Computed values

Mn2CuAs2O8 (space group #2), (001) surface, 6.2 Å slab
functional: HSE12
net magnetic moment μ: 0.8 μB/atom

Zr2NiAu3Al2 (space group #156), Ti atom occupying a Zr lattice site (TiZr) (next to 6 Al, 7 Au and 1 Ni), doped with 12.5% titanium
functional: r²SCAN+rVV10
D(E) averaged from about 0.4 eV below to about 0.4 eV above EF: 0.467 states/eV per atom

Rb2Ag2GeS4 (space group C2/c), P substituting for S (site 2 of 2), 1 in 16
functional: HSE12
remark: doubtful
computed largest spacing between adjacent energy levels near the Fermi level: 1.657 eV

RhNiCu2Al4 (space group Amm2), neutral Al vacancy (site 2 of 2), 32-atom cell
functional: DFT-r2SCAN
mean outward relaxation of the nearest neighbours around the defect: -0.041 angstrom
maximum atomic displacement in the host lattice: 0.189 angstrom